Simulation summary

RbMgCl₃ (P6₃/mmc), V_Mg⁰ defect, 40-atom cell, from the pure elements | r2SCAN+D3(BJ)-ATM (remark: doubtful: it includes the strain energy of another functional's geometry) | formation energy: 8.4 eV
HfTiBi (Pnma), neutral Bi-on-Hf antisite, 24-atom cell, from the pure elements | SOGGA11 (remark: doubtful: it includes the strain energy of another functional's geometry) | formation energy: 2.1 eV
Na₅InS₄ (P2₁/m), V_S⁰ defect (site 2 of 3), 40-atom cell, from the pure elements | r2SCAN+rVV10 | formation energy: 3.0 eV
Sr₂LaRh (Cm), V_Rh⁰ defect, 36-atom cell, from the pure elements | PBEsol (remark: doubtful: it relaxed to a cell whose proportions differ from the given one's by over 8%) | formation energy: 0.8 eV
TiPtAuCu (I4̄m2), V_Au⁰ defect, 32-atom cell, from the pure elements | vdW-DF (remark: doubtful: it includes the strain energy of another functional's geometry) | formation energy: 0.5 eV
ordered Ta₀.₅Nb₀.₅O₂ (I4₁), V_O⁰ defect (site 2 of 4), 24-atom cell, from the pure elements | HSE06 | formation energy: 5.8 eV
Sn₃PS₄F₃ (R3), Hᵢ⁰ defect, 33-atom cell, from the pure elements | r2SCAN (remark: doubtful: it includes the strain energy of another functional's geometry) | formation energy: 0.8 eV
RaHfS₃ (Amm2), Sᵢ⁰ defect, 30-atom cell, from the pure elements | AM05 (remark: doubtful: it includes the strain energy of another functional's geometry) | formation energy: 2.7 eV
HfTaFe4 (P-3m1), neutral Ta-on-Fe antisite (site 3 of 3), 36-atom cell, from the pure elements | PET-OMat-S (machine-learned potential) | formation energy: 0.8 eV
TaNb2MoS8 (Cm), neutral Ta interstitial, 24-atom cell, from the pure elements | r2SCAN+rVV10+SOC (remark: doubtful: it includes the strain energy of another functional's geometry) | formation energy: -2.5 eV
Sr₃Nb₂O₇ (I4/mmm), Nbᵢ⁰ defect, 24-atom cell, from the pure elements | MACE-MPA-0 (machine-learned potential) | formation energy: 6.8 eV
Sc3S2 (R-3m), neutral S vacancy, 35-atom cell, Sc-rich | r2SCAN | formation energy: 0.3 eV
FePd₂Ni₅ (I4/mmm), V_Pd⁰ defect, 32-atom cell, from the pure elements | PBEsol | formation energy: 1.4 eV
V₄MoAl (P4/mmm), Cᵢ⁰ defect, 24-atom cell, from the pure elements | r2SCAN | formation energy: 0.1 eV
rhombohedral LaCuO₃, La_Cu⁰ defect, 40-atom cell, from the pure elements | PET-OMat-S (machine-learned potential) | formation energy: -3.6 eV
Ta3NbW8 (P3m1), neutral Ta vacancy (next to 1 Nb and 7 W), 36-atom cell, from the pure elements | HSE06 (remark: doubtful: it includes the strain energy of another functional's geometry) | formation energy: 4.4 eV
HfZr₆In (P4/mmm), Inᵢ⁰ defect, 32-atom cell, from the pure elements | HSE06 (remark: doubtful: it includes the strain energy of another functional's geometry) | formation energy: 2.5 eV
Ta₂W₃MoN₆ (P3m1), V_N⁰ defect (next to 3 Mo and 1 W), 48-atom cell, from the pure elements | OFR2 (remark: doubtful: it includes the strain energy of another functional's geometry) | formation energy: 1.3 eV
Ti₅Ge₂Si (Fmmm), Ge_Ti⁰ defect (14-fold site), 32-atom cell, from the pure elements | r2SCAN | formation energy: 2.1 eV
ScZr₄Se₈ (R3̄m), V_Se⁰ defect (4-fold site), 26-atom cell, from the pure elements | LDA (remark: doubtful: it includes the strain energy of another functional's geometry) | formation energy: 4.1 eV
MoNi₂Si₃ (Pmc2₁), Ni_Si⁰ defect (9-fold site), 24-atom cell, from the pure elements | HSE06 (remark: doubtful: it includes the strain energy of another functional's geometry) | formation energy: 2.9 eV
FeNb₂S₆, V_S⁰ defect (site 2 of 3) in a sheet, 27-atom cell, from the pure elements | HSE06 (remark: doubtful: it includes the strain energy of another functional's geometry) | formation energy: 2.0 eV
La3MnGaS7 (P63), neutral H interstitial, 24-atom cell, from the pure elements | r2SCAN (remark: not the ground state) | formation energy: 1.9 eV
BaOs₄Sb₁₂ (Im3̄), V_Os⁰ defect, 34-atom cell, from the pure elements | PBEsol | formation energy: 0.9 eV
AgRh₅Se₈ (I4̄m2), V_Rh⁰ defect (4-fold site), 28-atom cell, from the pure elements | r2SCAN+SOC | formation energy: 0.5 eV
In₃AsSb₂ (P1), Sb_In⁰ defect (next to 3 As, 2 In and 1 Sb), 36-atom cell, from the pure elements | HSE06 (remark: doubtful: it includes the strain energy of another functional's geometry) | formation energy: 0.4 eV
ZnBi2O6 (P-31m), neutral Zn-on-Bi antisite, 27-atom cell, from the pure elements | r2SCAN+D3(BJ) | formation energy: 3.6 eV
WMo₃S₇Se (Cm), Se_S⁰ defect (site 7 of 7), 24-atom cell, from the pure elements | PET-OMat-S+D3(BJ) (machine-learned potential) | formation energy: 0.5 eV
Zr₃PdNi₃As₄ (Pm), Pd_Ni⁰ defect (11-fold site), 33-atom cell, from the pure elements | SevenNet-l3i5 (machine-learned potential) | formation energy: -0.1 eV
Pb₂HfTiO₆ (Cm), V_Pb⁰ defect (site 1 of 2), 30-atom cell, from the pure elements | SevenNet-l3i5 (machine-learned potential) | formation energy: 3.6 eV
ordered Cd₀.₅Hg₀.₅Te (P2₁/c), Hg_Cd⁰ defect, 32-atom cell, from the pure elements | rVV10 | formation energy: 0.6 eV
TiSi₃C₄ (Amm2), Liᵢ⁰ defect, 64-atom cell, from the pure elements | HSE06 (remark: doubtful: it includes the strain energy of another functional's geometry) | formation energy: 1.2 eV